amorphous indium gallium zinc oxide with an atomic ratio of In:Ga:Zn = 1:4:1, Zn atom (bonded to 4 O; to 5 O without the defect; 3.26 Å from the defect) at interstitial H (charge +1; as a hydroxyl; nearest metals Ga at 2.3 Å, Ga at 2.4 Å, Zn at 2.5 Å, Zn at 2.6 Å and Ga at 3.1 Å)
functional: LAK on r2SCAN geometries
remark: such values missed their lab check; a learned potential made the glass
quadrupole coupling C_Q of ⁶⁷Zn: 25.1 MHz

TiN(100) (clean surface), C atom (in CH3O; bonded to 3 H and O) of the adsorbed product of the step MeOH → OMe* + H* (MeOH dissociates at a bond to H), coverage 0.86 per nm²
functional: r2SCAN on r2SCAN+rVV10 geometries
remark: the program warned about the relaxation's electronic state; the product may have lower forms; the hole is probably overscreened in this small cell
Bader charge of C (with the core hole, counting its charge): -0.58 e
adsorbate's gain of Bader electrons with the core hole (which overstates the charge transfer): 0.42

oxygen interstitial near the heterointerface of an amorphous HfO₂ film on amorphous InGaZn₄O₇, 4.3 Å into the amorphous HfO2 from interface 1, bonded to 2 Hf + 1 O at charge +2, bonded to 3 Hf at charge -2
functional: HSE06
remark: one site in one model; not converged with the cell's size; this method missed its lab check
transition level above valence band of amorphous InGaZn4O7 (0/-2): 2.03 eV
transition level below conduction band of amorphous InGaZn4O7 (0/-2): 0.45 eV

fourth transition state in the aqueous cleavage of the Si-N bond of Si(NH2)F2-N(SiH3)2 (a cluster model of silicon nitride) by HF2⁻ with NH4⁺, 3 further explicit waters, etchant at 1 mol/L, its parts already together, associative path; at this point: H transfer
functional: ωB97M-V/SMD//B3LYP-D4
Si-N Wiberg bond order (bond to the leaving group): 0.52
intrinsic atomic orbital charge on the central Si: 1.91 e
intrinsic atomic orbital charge on the leaving N: -1.19 e